Relaxed structures from a DFT study of interstitial Al at the C core of the basal 90° Shockley partial in SiC (P63mc)

They can include metastable forms and reference structures, such as a clean host or a free molecule. Learned potentials proposed many of the starting structures, and made any amorphous part.

The defect in the dipole's cell (AlC448Si448, charge +3), relaxed in r2SCAN:
897
Lattice="19.5527 -20.1928 -1.5565 17.7566 20.1928 1.5522 0 0 12.3107" pbc="T T T"
Si 8.98 -2.39 -0.172
C 8.886 -5.481 -0.051
C 17.571 -17.967 -0.018
Si 19.36 -17.342 -0.015
C 19.451 -15.452 -0.015
Si 15.936 -14.792 -0.014
Si 21.235 -14.823 -0.015
C 15.969 -12.904 -0.013
C 21.283 -12.924 -0.015
Si 14.205 -12.272 -0.012
Si 19.509 -12.287 -0.013
Si 24.848 -12.305 -0.019
C 14.206 -10.4 -0.012
C 19.522 -10.398 -0.012
C 24.865 -10.401 -0.013
Si 12.431 -9.789 -0.013
Si 17.743 -9.766 -0.011
Si 23.081 -9.756 -0.012
Si 28.433 -9.76 -0.015
C 12.416 -7.915 -0.017
C 17.724 -7.874 -0.008
C 23.077 -7.847 -0.008
C 28.44 -7.834 -0.009
Si 8.882 -7.342 -0.029
Si 14.178 -7.287 -0.011
Si 19.492 -7.243 -0.008
Si 24.857 -7.201 -0.008
Si 30.232 -7.209 -0.017
C 14.141 -5.41 -0.007
C 19.442 -5.353 -0.005
C 24.83 -5.289 -0.002
C 30.255 -5.291 -0.022
Si 10.652 -4.891 -0.014
Si 5.393 -4.819 -0.032
Si 15.887 -4.754 -0.004
Si 21.206 -4.709 -0.007
Si 32.075 -4.694 -0.014
Si 26.617 -4.625 0.029
C 10.659 -3.055 0.002
C 5.457 -2.934 -0.039
C 15.794 -2.861 0.003
C 21.095 -2.812 -0.008
C 32.153 -2.786 -0.02
Si 3.737 -2.267 -0.019
Si 14.017 -2.265 0.004
Si 19.277 -2.2 -0.002
Si 24.65 -2.124 0.013
Si 30.367 -2.115 -0.03
C 3.874 -0.362 -0.015
C 13.836 -0.372 0.022
C 19.07 -0.314 0.002
C 35.981 -0.307 -0.013
Si 12.069 0.218 0.046
C 26.565 -2.687 0.086
Si 27.182 0.548 0.352
Si 9.615 0.116 1.197
C 8.067 -2.949 1.394
Si 25.07 0.539 1.419
C 8.941 2.109 1.406
C 20.224 -17.984 1.527
Si 22.025 -17.363 1.532
C 22.117 -15.471 1.525
C 16.802 -15.432 1.524
Si 18.579 -14.806 1.523
Si 23.91 -14.847 1.524
C 13.325 -12.88 1.527
C 18.622 -12.913 1.525
C 23.954 -12.943 1.523
Si 16.855 -12.28 1.525
Si 22.174 -12.294 1.524
C 11.549 -10.405 1.527
C 16.861 -10.399 1.527
C 22.191 -10.397 1.527
C 27.54 -10.409 1.524
Si 9.773 -9.801 1.524
Si 15.086 -9.776 1.528
Si 20.407 -9.763 1.528
Si 25.759 -9.754 1.526
C 9.767 -7.933 1.513
C 15.067 -7.894 1.528
C 20.393 -7.864 1.531
C 25.761 -7.835 1.53
Si 11.536 -7.328 1.527
Si 16.829 -7.259 1.531
Si 22.168 -7.227 1.531
Si 27.547 -7.191 1.535
C 11.52 -5.465 1.532
C 6.257 -5.434 1.511
C 16.78 -5.373 1.536
C 22.122 -5.332 1.533
C 27.554 -5.271 1.545
Si 8.028 -4.843 1.468
Si 13.261 -4.801 1.533
Si 18.535 -4.729 1.535
Si 23.893 -4.68 1.534
Si 29.379 -4.662 1.531
C 2.864 -2.878 1.53
C 13.202 -2.91 1.546
C 18.425 -2.834 1.538
C 23.782 -2.783 1.536
C 29.447 -2.761 1.531
Si 6.328 -2.354 1.495
Si 11.444 -2.351 1.532
Si 16.626 -2.221 1.547
Si 21.945 -2.178 1.535
Si 33.103 -2.178 1.524
C 1.298 -0.322 1.542
C 21.705 -0.293 1.533
C 33.338 -0.283 1.501
Si 3.083 0.289 1.546
Si 19.904 0.329 1.544
Si 35.141 0.336 1.521
Si 29.922 0.403 1.517
C 3.343 2.182 1.543
C 19.732 2.221 1.545
Si 5.138 2.818 1.529
Si 10.798 2.754 1.532
Si 21.473 2.87 1.542
Si 31.855 2.9 1.54
C 10.682 4.647 1.539
C 5.247 4.695 1.535
C 16.073 4.711 1.546
C 21.4 4.752 1.546
C 31.919 4.782 1.54
Si 7.047 5.33 1.508
Si 12.483 5.315 1.544
Si 17.845 5.357 1.545
Si 28.426 5.465 1.546
C 7.076 7.232 1.53
C 12.444 7.222 1.544
C 17.8 7.251 1.544
C 23.121 7.287 1.547
C 28.426 7.327 1.542
Si 10.661 7.863 1.54
Si 16.017 7.87 1.544
Si 21.343 7.891 1.545
Si 26.652 7.923 1.547
C 10.658 9.773 1.543
C 16.006 9.763 1.544
C 21.329 9.769 1.542
C 26.644 9.784 1.539
Si 14.23 10.401 1.544
Si 19.557 10.395 1.542
Si 24.868 10.39 1.54
C 14.247 12.307 1.546
C 19.568 12.286 1.542
C 24.866 12.261 1.535
Si 16.036 12.926 1.544
Si 21.342 12.895 1.538
C 16.086 14.822 1.545
C 21.377 14.778 1.535
Si 17.879 15.443 1.543
C 17.985 17.343 1.545
Si 16.235 17.989 1.545
Si 27.654 -2.103 1.6
C 6.285 -0.513 1.551
C 11.3 -0.45 1.583
C 16.411 -0.333 1.565
Si 14.598 0.28 1.592
C 14.391 2.174 1.558
C 30.08 2.291 1.554
C 24.916 2.385 1.552
Si 16.168 2.822 1.551
Si 26.664 3.001 1.597
C 26.666 4.851 1.571
Si 23.149 5.41 1.551
C 28.149 -0.242 1.717
Al 7.353 1.007 1.694
C 8.713 -0.468 2.697
Si 8.868 -2.344 2.949
Si 8.884 -7.331 3.045
C 8.883 -5.461 3.021
Si 24.685 -2.126 3.045
C 30.791 -0.251 3.015
C 24.415 -0.24 3.003
C 6.117 2.092 3.022
C 7.963 4.706 3.048
C 17.566 -17.965 3.061
Si 19.356 -17.339 3.063
C 19.448 -15.449 3.062
Si 15.946 -14.779 3.064
Si 21.233 -14.821 3.062
C 15.976 -12.897 3.065
C 21.281 -12.923 3.062
Si 14.208 -12.274 3.067
Si 19.507 -12.287 3.064
Si 24.85 -12.304 3.06
C 14.208 -10.403 3.067
C 19.521 -10.398 3.067
C 24.865 -10.4 3.064
Si 12.434 -9.793 3.065
Si 17.742 -9.767 3.067
Si 23.082 -9.756 3.066
Si 28.434 -9.758 3.067
C 12.422 -7.925 3.062
C 17.723 -7.875 3.07
C 23.077 -7.847 3.069
C 28.44 -7.833 3.074
Si 14.179 -7.288 3.067
Si 19.492 -7.244 3.07
Si 24.857 -7.202 3.069
Si 30.232 -7.208 3.075
C 14.142 -5.41 3.071
C 19.44 -5.354 3.074
C 24.832 -5.292 3.07
C 30.257 -5.291 3.083
Si 5.404 -4.814 3.062
Si 10.636 -4.843 3.056
Si 15.885 -4.751 3.076
Si 21.204 -4.71 3.072
Si 32.08 -4.701 3.072
Si 26.62 -4.627 3.074
C 10.613 -2.954 3.065
C 5.484 -2.924 3.066
C 15.786 -2.856 3.085
C 21.089 -2.816 3.074
C 32.17 -2.802 3.075
C 26.572 -2.691 3.075
Si 3.748 -2.277 3.076
Si 14.002 -2.256 3.097
Si 19.274 -2.201 3.079
Si 30.4 -2.121 3.068
C 3.871 -0.371 3.117
C 19.062 -0.316 3.078
C 35.976 -0.305 3.071
Si 0.471 0.318 3.089
Si 17.264 0.31 3.093
Si 22.555 0.363 3.052
Si 32.548 0.367 3.052
C 11.665 2.109 3.103
C 17.079 2.203 3.088
C 22.359 2.248 3.083
C 32.702 2.257 3.074
C 27.525 2.378 3.144
Si 13.474 2.782 3.099
Si 18.834 2.845 3.083
Si 8.002 2.875 3.122
Si 24.072 2.936 3.102
Si 34.478 2.874 3.072
Si 29.276 3.005 3.088
C 13.382 4.678 3.087
C 18.746 4.731 3.083
C 24.033 4.804 3.1
C 29.298 4.853 3.081
Si 9.79 5.31 3.08
Si 15.167 5.336 3.086
Si 20.505 5.377 3.084
Si 31.068 5.441 3.079
Si 25.783 5.452 3.105
C 9.765 7.218 3.079
C 15.124 7.237 3.084
C 20.465 7.265 3.083
C 25.771 7.317 3.09
Si 7.98 7.872 3.075
Si 13.339 7.862 3.085
Si 18.686 7.879 3.082
Si 23.995 7.91 3.085
Si 29.31 7.924 3.082
C 13.332 9.765 3.083
C 18.672 9.766 3.082
C 23.985 9.777 3.079
Si 11.555 10.42 3.083
Si 16.898 10.398 3.082
Si 22.212 10.395 3.08
C 11.566 12.342 3.085
C 16.914 12.296 3.083
C 22.218 12.279 3.077
Si 13.363 12.949 3.083
Si 18.694 12.914 3.081
Si 23.992 12.878 3.072
C 13.404 14.85 3.083
C 18.743 14.805 3.082
Si 20.525 15.417 3.078
Si 15.213 15.463 3.084
C 15.313 17.364 3.084
Si 18.882 17.97 3.086
C 13.728 -0.369 3.156
Si 5.628 0.134 3.18
Si 11.863 0.206 3.218
Si 27.859 0.572 3.428
Si 8.403 0.238 4.389
C 8.075 -2.99 4.511
Si 29.973 0.545 4.485
C 20.224 -17.98 4.598
Si 22.029 -17.357 4.603
C 22.116 -15.467 4.597
C 16.8 -15.434 4.602
Si 23.912 -14.853 4.596
Si 18.578 -14.806 4.602
C 13.322 -12.886 4.606
C 18.622 -12.913 4.603
C 23.954 -12.945 4.595
Si 16.855 -12.279 4.605
Si 22.175 -12.295 4.6
C 11.55 -10.406 4.604
C 16.861 -10.398 4.607
C 22.192 -10.398 4.604
C 27.539 -10.408 4.602
Si 9.774 -9.803 4.598
Si 15.086 -9.775 4.606
Si 20.408 -9.762 4.606
Si 25.759 -9.753 4.605
C 9.767 -7.937 4.584
C 15.066 -7.892 4.608
C 20.395 -7.862 4.608
C 25.76 -7.833 4.608
Si 11.534 -7.325 4.594
Si 16.828 -7.258 4.609
Si 22.17 -7.225 4.608
Si 27.542 -7.182 4.613
C 11.515 -5.46 4.591
C 6.26 -5.45 4.593
C 16.779 -5.373 4.614
C 22.129 -5.327 4.61
C 27.532 -5.248 4.624
Si 8.029 -4.863 4.562
Si 13.259 -4.803 4.611
Si 18.533 -4.729 4.614
Si 23.905 -4.673 4.608
Si 29.334 -4.612 4.608
C 2.871 -2.874 4.619
C 13.196 -2.919 4.624
C 18.423 -2.835 4.618
C 23.816 -2.767 4.601
C 29.33 -2.635 4.603
Si 11.433 -2.374 4.645
Si 6.383 -2.316 4.604
Si 16.626 -2.22 4.625
Si 21.957 -2.176 4.606
Si 33.114 -2.178 4.606
C 1.32 -0.322 4.641
C 16.423 -0.332 4.632
C 21.71 -0.293 4.586
C 33.34 -0.284 4.603
Si 19.903 0.33 4.608
Si 35.139 0.338 4.612
Si 25.118 0.395 4.595
C 8.823 2.111 4.563
C 3.372 2.179 4.621
C 14.407 2.178 4.633
C 19.728 2.221 4.621
C 24.96 2.288 4.631
C 30.133 2.39 4.619
Si 10.723 2.701 4.631
Si 5.203 2.768 4.641
Si 16.174 2.826 4.627
Si 21.467 2.87 4.619
Si 31.888 2.941 4.615
C 10.666 4.627 4.621
C 5.264 4.67 4.606
C 16.078 4.714 4.624
C 21.398 4.753 4.622
C 26.663 4.838 4.646
C 31.937 4.81 4.616
Si 7.056 5.328 4.62
Si 12.47 5.304 4.626
Si 17.847 5.358 4.622
Si 23.143 5.421 4.627
Si 28.426 5.455 4.629
C 7.078 7.233 4.613
C 12.44 7.217 4.622
C 17.802 7.252 4.621
C 23.117 7.295 4.624
C 28.426 7.321 4.622
Si 10.661 7.864 4.622
Si 16.018 7.871 4.622
Si 21.341 7.894 4.621
Si 26.652 7.921 4.625
C 10.658 9.774 4.621
C 16.007 9.764 4.621
C 21.329 9.772 4.619
C 26.644 9.782 4.616
Si 14.231 10.404 4.622
Si 19.557 10.397 4.62
Si 24.87 10.392 4.616
C 14.247 12.31 4.622
C 19.569 12.288 4.619
C 24.869 12.266 4.609
Si 16.036 12.927 4.621
Si 21.345 12.898 4.617
C 16.086 14.823 4.622
C 21.384 14.784 4.617
Si 17.88 15.445 4.622
C 17.986 17.346 4.627
Si 16.234 17.99 4.625
Si 27.383 -2.075 4.667
C 6.604 -0.405 4.655
Si 3.122 0.29 4.678
Si 14.62 0.284 4.655
Si 26.666 2.982 4.671
C 26.895 -0.235 4.78
C 11.04 -0.54 4.867
C 9.499 -0.548 5.603
Si 8.983 -2.388 6.002
C 17.569 -17.965 6.135
Si 19.359 -17.338 6.137
C 19.45 -15.449 6.139
Si 15.936 -14.792 6.141
Si 21.235 -14.82 6.138
C 15.969 -12.904 6.143
C 21.282 -12.923 6.14
Si 14.205 -12.272 6.143
Si 19.509 -12.286 6.141
Si 24.851 -12.308 6.136
C 14.206 -10.401 6.144
C 19.521 -10.397 6.144
C 24.864 -10.402 6.142
Si 12.431 -9.789 6.143
Si 17.743 -9.766 6.145
Si 23.082 -9.757 6.143
Si 28.434 -9.759 6.142
C 12.415 -7.915 6.14
C 17.724 -7.874 6.147
C 23.077 -7.848 6.147
C 28.44 -7.833 6.147
Si 8.885 -7.352 6.122
Si 14.176 -7.285 6.147
Si 19.492 -7.243 6.148
Si 24.857 -7.201 6.148
Si 30.232 -7.208 6.139
C 8.892 -5.499 6.097
C 30.255 -5.291 6.134
Si 10.651 -4.891 6.144
Si 5.405 -4.817 6.131
Si 21.206 -4.709 6.149
Si 32.074 -4.694 6.141
C 5.488 -2.924 6.129
C 21.095 -2.812 6.147
C 32.151 -2.786 6.135
Si 30.366 -2.115 6.125
C 24.258 -0.261 6.107
C 35.983 -0.305 6.146
C 30.63 -0.22 6.078
Si 22.5 0.357 6.135
Si 32.486 0.375 6.121
Si 7.959 2.743 6.138
C 7.96 4.655 6.141
C 14.137 -5.406 6.153
C 19.442 -5.353 6.151
C 24.83 -5.289 6.153
Si 15.883 -4.751 6.154
Si 26.617 -4.625 6.184
C 10.66 -3.057 6.162
C 15.786 -2.858 6.163
C 26.565 -2.687 6.241
Si 14.005 -2.258 6.17
Si 3.779 -2.249 6.156
Si 19.276 -2.2 6.154
Si 24.651 -2.124 6.168
C 4.044 -0.351 6.208
C 13.801 -0.367 6.195
C 19.07 -0.313 6.158
Si 12.012 0.225 6.25
Si 0.467 0.321 6.163
Si 17.258 0.311 6.173
C 6.107 2.131 6.181
C 11.704 2.122 6.162
C 17.077 2.203 6.168
C 22.352 2.248 6.155
C 32.691 2.257 6.151
C 27.514 2.358 6.221
Si 13.485 2.797 6.166
Si 18.834 2.843 6.163
Si 24.068 2.94 6.153
Si 34.474 2.872 6.152
Si 29.268 2.957 6.174
C 13.39 4.688 6.163
C 18.746 4.73 6.162
C 24.031 4.806 6.159
C 29.292 4.825 6.166
Si 9.769 5.295 6.158
Si 15.171 5.341 6.162
Si 20.505 5.376 6.162
Si 31.062 5.431 6.158
Si 25.783 5.45 6.178
C 9.761 7.214 6.157
C 15.127 7.24 6.161
C 20.466 7.264 6.16
C 25.771 7.315 6.166
Si 7.981 7.873 6.155
Si 13.341 7.863 6.16
Si 18.686 7.88 6.16
Si 23.995 7.909 6.162
Si 29.311 7.925 6.159
C 13.334 9.765 6.16
C 18.672 9.766 6.159
C 23.985 9.776 6.156
Si 11.557 10.416 6.161
Si 16.898 10.398 6.16
Si 22.212 10.393 6.157
C 11.571 12.331 6.163
C 16.915 12.296 6.16
C 22.218 12.275 6.155
Si 13.366 12.946 6.163
Si 18.695 12.914 6.159
Si 23.992 12.87 6.151
C 13.41 14.846 6.165
C 18.744 14.806 6.16
Si 20.527 15.42 6.161
Si 15.215 15.462 6.162
C 15.319 17.362 6.164
Si 18.889 17.971 6.171
Si 5.926 0.231 6.266
Si 27.183 0.548 6.506
Si 9.43 0.206 7.409
C 8.07 -3.029 7.532
Si 8.03 -4.882 7.618
Si 25.069 0.54 7.576
C 8.978 2.099 7.595
C 20.22 -17.981 7.677
Si 22.025 -17.357 7.675
C 22.114 -15.467 7.678
C 16.803 -15.432 7.679
Si 23.91 -14.85 7.672
Si 18.579 -14.806 7.678
C 13.325 -12.881 7.682
C 18.622 -12.913 7.68
C 23.953 -12.944 7.677
Si 16.855 -12.28 7.681
Si 22.174 -12.295 7.679
C 11.55 -10.407 7.683
C 16.861 -10.398 7.682
C 22.191 -10.398 7.682
C 27.54 -10.409 7.68
Si 9.774 -9.803 7.68
Si 15.086 -9.776 7.683
Si 20.408 -9.763 7.683
Si 25.759 -9.755 7.681
C 9.766 -7.937 7.669
C 15.067 -7.894 7.684
C 20.394 -7.864 7.686
C 25.761 -7.835 7.685
Si 11.533 -7.326 7.685
Si 16.828 -7.258 7.687
Si 22.168 -7.228 7.686
Si 27.547 -7.191 7.69
C 6.255 -5.455 7.668
C 11.514 -5.463 7.692
C 16.779 -5.372 7.691
C 22.122 -5.333 7.688
C 27.554 -5.271 7.701
Si 13.25 -4.791 7.691
Si 18.534 -4.728 7.69
Si 23.894 -4.68 7.69
Si 29.379 -4.662 7.687
C 2.874 -2.875 7.683
C 13.178 -2.897 7.707
C 18.424 -2.834 7.694
C 23.783 -2.783 7.691
C 29.446 -2.761 7.686
Si 6.369 -2.367 7.677
Si 11.41 -2.315 7.697
Si 16.624 -2.219 7.703
Si 21.946 -2.178 7.69
Si 33.1 -2.178 7.678
C 1.323 -0.32 7.691
C 16.409 -0.332 7.72
C 21.707 -0.293 7.687
C 33.333 -0.282 7.654
Si 3.129 0.297 7.702
Si 14.592 0.284 7.747
Si 19.906 0.33 7.698
Si 35.134 0.338 7.672
Si 29.921 0.404 7.671
C 3.347 2.19 7.695
C 14.395 2.177 7.715
C 19.733 2.221 7.7
C 30.08 2.291 7.709
C 24.916 2.385 7.708
Si 5.171 2.797 7.694
Si 10.768 2.765 7.687
Si 16.168 2.824 7.707
Si 21.473 2.87 7.697
Si 31.855 2.9 7.695
C 5.248 4.693 7.689
C 10.694 4.662 7.695
C 16.075 4.713 7.702
C 21.4 4.752 7.701
C 31.919 4.782 7.696
C 26.666 4.851 7.726
Si 7.053 5.319 7.674
Si 12.48 5.321 7.701
Si 17.846 5.358 7.7
Si 23.149 5.409 7.706
Si 28.426 5.465 7.702
C 7.077 7.232 7.687
C 12.446 7.227 7.699
C 17.801 7.251 7.699
C 23.121 7.287 7.701
C 28.426 7.327 7.697
Si 10.66 7.859 7.698
Si 16.018 7.871 7.7
Si 21.344 7.89 7.699
Si 26.652 7.922 7.702
C 10.658 9.772 7.699
C 16.007 9.764 7.699
C 21.33 9.768 7.696
C 26.645 9.783 7.693
Si 14.23 10.402 7.7
Si 19.558 10.396 7.698
Si 24.868 10.387 7.694
C 14.248 12.308 7.701
C 19.57 12.287 7.697
C 24.867 12.257 7.688
Si 16.036 12.926 7.7
Si 21.345 12.895 7.695
C 16.087 14.821 7.701
C 21.386 14.78 7.693
Si 17.88 15.443 7.7
C 17.986 17.342 7.704
Si 16.237 17.99 7.702
Si 27.654 -2.104 7.755
C 11.177 -0.42 7.776
Si 26.664 3.001 7.753
C 6.747 -0.528 7.897
C 28.147 -0.242 7.872
C 8.274 -0.527 8.652
Si 8.809 -2.364 9.074
Si 7.942 2.725 9.126
C 17.566 -17.966 9.215
Si 19.355 -17.34 9.215
C 19.448 -15.45 9.217
Si 15.947 -14.779 9.219
Si 21.233 -14.821 9.216
C 15.976 -12.897 9.221
C 21.281 -12.923 9.218
Si 14.208 -12.274 9.222
Si 19.508 -12.287 9.22
Si 24.851 -12.307 9.213
C 14.208 -10.403 9.222
C 19.521 -10.398 9.222
C 24.866 -10.401 9.22
Si 12.433 -9.793 9.221
Si 17.742 -9.767 9.222
Si 23.082 -9.757 9.221
Si 28.433 -9.759 9.221
C 12.421 -7.925 9.218
C 17.723 -7.876 9.225
C 23.077 -7.848 9.224
C 28.44 -7.834 9.23
Si 8.883 -7.339 9.204
Si 14.178 -7.286 9.221
Si 19.492 -7.244 9.225
Si 24.857 -7.203 9.224
Si 30.232 -7.209 9.231
C 8.878 -5.474 9.182
C 14.14 -5.408 9.224
C 19.441 -5.354 9.228
C 24.832 -5.292 9.225
C 30.257 -5.291 9.238
Si 5.4 -4.826 9.213
Si 10.622 -4.836 9.211
Si 15.883 -4.75 9.23
Si 21.204 -4.711 9.227
Si 32.08 -4.701 9.227
Si 26.62 -4.627 9.23
C 5.481 -2.945 9.215
C 10.576 -2.937 9.223
C 15.783 -2.855 9.239
C 21.091 -2.817 9.228
C 32.169 -2.802 9.23
C 26.572 -2.691 9.23
Si 3.764 -2.26 9.22
Si 13.996 -2.252 9.248
Si 19.276 -2.201 9.232
Si 24.685 -2.126 9.201
Si 30.398 -2.121 9.224
C 3.946 -0.355 9.24
C 19.065 -0.316 9.231
C 30.789 -0.251 9.17
C 35.968 -0.304 9.215
C 24.415 -0.24 9.159
Si 0.459 0.32 9.222
Si 17.269 0.312 9.244
Si 22.555 0.364 9.208
Si 32.546 0.367 9.206
C 6.066 2.124 9.216
C 17.081 2.204 9.243
C 22.359 2.249 9.238
C 32.702 2.257 9.229
Si 18.835 2.846 9.238
Si 34.478 2.874 9.226
Si 29.276 3.004 9.244
C 7.954 4.643 9.189
C 13.384 4.681 9.242
C 18.747 4.731 9.239
C 29.298 4.853 9.236
Si 9.764 5.286 9.225
Si 15.167 5.338 9.241
Si 20.505 5.377 9.239
Si 31.069 5.44 9.235
C 9.759 7.208 9.235
C 15.125 7.239 9.239
C 20.466 7.265 9.238
C 25.772 7.316 9.245
Si 7.98 7.87 9.227
Si 13.339 7.862 9.239
Si 18.686 7.879 9.237
Si 23.995 7.908 9.24
Si 29.311 7.923 9.237
C 13.332 9.766 9.24
C 18.672 9.765 9.236
C 23.985 9.774 9.234
Si 11.554 10.419 9.238
Si 16.899 10.398 9.238
Si 22.211 10.391 9.235
C 11.565 12.341 9.24
C 16.915 12.296 9.238
C 22.216 12.271 9.233
Si 13.363 12.948 9.239
Si 18.696 12.914 9.236
Si 23.989 12.866 9.227
C 13.403 14.849 9.238
C 18.745 14.805 9.236
Si 20.529 15.42 9.233
Si 15.211 15.462 9.238
C 15.31 17.363 9.237
Si 18.893 17.972 9.239
C 13.722 -0.366 9.305
Si 5.742 0.231 9.265
C 11.677 2.12 9.254
C 27.525 2.378 9.299
Si 13.472 2.786 9.252
Si 24.072 2.936 9.258
C 24.034 4.804 9.255
Si 25.784 5.452 9.26
Si 11.854 0.22 9.355
Si 27.859 0.572 9.583
Si 8.315 0.21 10.471
Si 29.974 0.544 10.642
Si 23.907 -14.844 10.746
C 9.765 -7.934 10.745
Si 11.532 -7.323 10.748
C 6.254 -5.459 10.748
C 11.512 -5.456 10.743
Si 8.018 -4.866 10.716
C 8.05 -2.995 10.666
Si 6.354 -2.319 10.75
C 21.71 -0.294 10.742
C 8.799 2.082 10.658
Si 7.056 5.313 10.734
C 20.22 -17.984 10.754
Si 22.019 -17.359 10.751
C 22.115 -15.469 10.755
C 16.801 -15.435 10.758
Si 18.579 -14.808 10.758
C 13.322 -12.886 10.761
C 18.622 -12.915 10.759
C 23.952 -12.942 10.753
Si 16.855 -12.28 10.761
Si 22.173 -12.294 10.756
C 11.55 -10.406 10.759
C 16.861 -10.398 10.762
C 22.191 -10.397 10.76
C 27.539 -10.411 10.757
Si 9.773 -9.802 10.756
Si 15.086 -9.775 10.761
Si 20.408 -9.762 10.761
Si 25.759 -9.754 10.759
C 15.067 -7.892 10.761
C 20.395 -7.862 10.764
C 25.76 -7.833 10.764
Si 16.829 -7.259 10.763
Si 22.17 -7.225 10.763
Si 27.542 -7.182 10.768
C 16.78 -5.373 10.767
C 22.129 -5.327 10.765
C 27.532 -5.248 10.78
Si 13.258 -4.804 10.763
Si 18.534 -4.729 10.767
Si 23.905 -4.673 10.763
Si 29.335 -4.612 10.764
C 2.859 -2.878 10.752
C 13.193 -2.92 10.775
C 18.425 -2.835 10.771
C 23.816 -2.767 10.756
C 29.331 -2.635 10.759
Si 11.429 -2.375 10.788
Si 16.63 -2.22 10.775
Si 21.958 -2.176 10.761
Si 33.113 -2.178 10.76
Si 27.383 -2.075 10.823
C 6.545 -0.414 10.814
C 1.291 -0.322 10.761
C 16.432 -0.332 10.781
C 33.34 -0.284 10.757
Si 3.077 0.295 10.755
Si 14.635 0.286 10.794
Si 19.904 0.329 10.763
Si 35.138 0.337 10.763
Si 25.118 0.395 10.751
C 3.354 2.184 10.775
C 14.41 2.179 10.786
C 19.728 2.22 10.776
C 24.96 2.288 10.787
C 30.134 2.389 10.775
Si 10.706 2.69 10.757
Si 5.186 2.783 10.756
Si 16.176 2.827 10.782
Si 21.468 2.87 10.775
Si 31.888 2.941 10.771
Si 26.666 2.982 10.827
C 10.658 4.618 10.773
C 5.254 4.679 10.772
C 16.078 4.714 10.779
C 21.398 4.753 10.778
C 26.663 4.838 10.802
C 31.937 4.809 10.772
Si 12.464 5.299 10.775
Si 17.848 5.359 10.778
Si 23.143 5.421 10.783
Si 28.426 5.454 10.785
C 7.078 7.226 10.761
C 12.437 7.214 10.776
C 17.802 7.252 10.777
C 23.117 7.294 10.779
C 28.426 7.32 10.778
Si 10.658 7.858 10.772
Si 16.018 7.871 10.777
Si 21.341 7.893 10.777
Si 26.653 7.921 10.781
C 10.657 9.771 10.776
C 16.007 9.764 10.776
C 21.328 9.769 10.774
C 26.645 9.781 10.772
Si 14.23 10.403 10.777
Si 19.556 10.395 10.775
Si 24.869 10.388 10.772
C 14.247 12.309 10.777
C 19.568 12.285 10.775
C 24.867 12.259 10.766
Si 16.036 12.927 10.776
Si 21.343 12.893 10.771
C 16.085 14.822 10.776
C 21.381 14.775 10.769
Si 17.878 15.444 10.773
C 17.982 17.344 10.773
Si 16.231 17.99 10.774
C 26.895 -0.235 10.936
C 11.05 -0.538 10.996
C 9.512 -0.549 11.678
C 30.632 -0.22 12.235
Si 7.97 2.795 12.172
C 24.257 -0.261 12.263
Si 5.649 0.186 12.274
Si 0.462 0.318 12.307
Si 17.259 0.31 12.326
Si 22.499 0.357 12.291
Si 32.489 0.374 12.278
C 11.695 2.109 12.307
C 17.077 2.202 12.323
C 22.352 2.248 12.31
C 32.692 2.257 12.307
Si 13.488 2.796 12.316
Si 18.834 2.843 12.318
Si 24.068 2.94 12.309
Si 34.475 2.87 12.308
Si 29.268 2.957 12.329
C 7.953 4.666 12.282
C 13.386 4.685 12.316
C 18.746 4.729 12.317
C 24.031 4.806 12.315
C 29.292 4.824 12.322
Si 9.772 5.295 12.301
Si 15.17 5.34 12.316
Si 20.505 5.376 12.317
Si 31.062 5.431 12.313
Si 25.783 5.45 12.334
C 9.76 7.211 12.313
C 15.126 7.238 12.315
C 20.466 7.264 12.316
C 25.771 7.315 12.322
Si 7.979 7.87 12.303
Si 13.339 7.86 12.313
Si 18.686 7.879 12.316
Si 23.995 7.908 12.318
Si 29.31 7.925 12.314
C 13.333 9.762 12.315
C 18.672 9.765 12.315
C 23.985 9.776 12.313
Si 11.557 10.415 12.314
Si 16.898 10.397 12.315
Si 22.211 10.391 12.313
C 11.571 12.33 12.318
C 16.913 12.295 12.315
C 22.216 12.272 12.31
Si 13.366 12.946 12.318
Si 18.693 12.913 12.313
Si 23.99 12.865 12.305
C 13.41 14.846 12.32
C 18.74 14.804 12.312
Si 20.522 15.417 12.306
Si 15.215 15.462 12.317
C 15.319 17.362 12.317
Si 18.88 17.97 12.311
C 6.1 2.098 12.36
C 27.514 2.358 12.377
